Calculated properties

Task: estimate the GFN1-xTB (tight binding) result for monoclinic titanium vanadium nitride TiVN2 (C2/m, no. 12) (+0.75% uniaxial strain along [001]).
Answer: V/N 8.3 A^3/atom

Q: What does r²SCAN+rVV10 give for orthorhombic intermetallic Ta3VCo2 (Fmm2, no. 42)?
A: The V/N is 14.5 A^3/atom.

Task: estimate the PBEsol result for tetragonal LaAsSb (P4/nmm, no. 129).
Answer: V/N 26.3 A^3/atom

Q: What does PET-OMAD-S (machine-learned potential) give for cubic intermetallic MoPd (Pm-3m, no. 221)?
A: The V/N is 15.2 A^3/atom.

Task: estimate the PET-OMat-S (machine-learned potential) result for trigonal BaMg2AsBi (P3m1, no. 156) (Cm order with 50% unlike pairs).
Answer: V/N 31.3 A^3/atom

Q: What does PET-OMat-S (machine-learned potential) give for rhombohedral Co3PO8 (R-3m, no. 166) (at 20 GPa)?
A: The V/N is 8.8 A^3/atom.

Task: estimate the PBEsol result for tetragonal intermetallic FeCo2Ni (P4/mmm, no. 123).
Answer: V/N 10.6 A^3/atom

Q: What does r2SCAN give for orthorhombic HfGeW2Si2 (Amm2, no. 38)?
A: The V/N is 15.4 A^3/atom.

Task: estimate the BEEF-vdW result for tetragonal copper tin antimonide CuSnSb2 (I-42d, no. 122).
Answer: V/N 31.4 A^3/atom

Q: What does PBEsol give for monoclinic intermetallic Pt7In3 (C2/m, no. 12) (+1.6% uniaxial strain along [010])?
A: The V/N is 16.3 A^3/atom.

Q: What does PET-MAD-S 1.6+D3(BJ) (machine-learned potential) give for C12H4F4At2O2 (P-1)?
A: The V/N is 13.9 A^3/atom.

Task: estimate the rev-vdW-DF2 result for cubic TeSe2 (Pa-3, no. 205).
Answer: V/N 27.3 A^3/atom